Calculated properties

| Compound | Symmetry | Case | Functional | Result |
|---|---|---|---|---|
| SnGe5Si10 | P1 | uniaxial strain ∥ [010]: -3.6% | PBEsol | longest distance from Sn to its first shell of neighbours 2.548 Å; mean transverse strain 0.772 % |
| Sn3GeO8 | Immm | -0.75% uniaxial strain along [010] | PBE | longest distance from Sn to its first shell of neighbours 2.107 Å; mean transverse strain 0.110 % |
| Sn4CuAg11 | Amm2 | - | PBE | longest distance from Sn to its first shell of neighbours 3.130 Å |
| Sn4SSe2Te | Pmm2 | under biaxial strain of +2% in the (001) plane | PBEsol | longest distance from Sn to its first shell of neighbours 3.202 Å; strain normal to the (001) plane -1.444 % |